Simulation summary

DFT-PBEsol gives Sr2ZnIn3 (space group Cm) a heat of formation of -0.45 eV atom⁻¹.
DFT-HSE06 predicts that Mg4TeO7 (space group R3) (remark: doubtful: it includes the strain energy of another functional's geometry) has a heat of formation of -1.38 eV atom⁻¹.
SG4 predicts that Zr2Zn3In (space group Pmm2) has a heat of formation of -0.32 eV atom⁻¹.
OFR2 predicts that Y2Sc2CSb2 (space group I4/mmm) (remark: doubtful: it includes the strain energy of another functional's geometry) has a heat of formation of -1.07 eV atom⁻¹.
SCAN gives LiNbOsPb (space group F-43m) a heat of formation of -0.13 eV atom⁻¹.
DFT-PBEsol gives Zr2Co2NiPd (space group C2/m) a heat of formation of -0.40 eV atom⁻¹.
SevenNet-l3i5 (machine-learned potential) predicts that ZnPb2SnTe4 (space group P2/m) has a heat of formation of -0.29 eV atom⁻¹.
DFT-HSE06 gives InCdBiCl6 (space group P312) a heat of formation of -1.08 eV atom⁻¹.
SevenNet-l3i5+D3(BJ) (machine-learned potential) gives ZnHgSn2O6 (space group R3) a heat of formation of -1.36 eV atom⁻¹.
rVV10 gives W2CrSe4Te2 (space group P3m1) (remark: not the ground state; doubtful) a heat of formation of -0.28 eV atom⁻¹.
rVV10 predicts that NbCdI4 (space group C2/m) has a heat of formation of -0.68 eV atom⁻¹.
DFT-r2SCAN predicts that Mg4SiGeO8 (space group P3m1) has a heat of formation of -2.80 eV atom⁻¹.